Simulation summary

compound; space group; theory; result
Ba2MnRhO6 (barium manganese rhodium oxide); C2/m, No. 12; r²SCAN+U; "crystal density 6.16 g/cm^3; energy relative to competing phases 33 meV atom⁻¹"
GaAl2CrO6 (gallium aluminum chromium oxide); R3, No. 146; DFT-HSE06; Heyd–Scuseria–Ernzerhof (HSE06) energy gap Eg 5.46 eV